1. ScTi2N3 [P-3m1]: AM05 DOS within ~0.2 eV of EF 0.328 states/eV per atom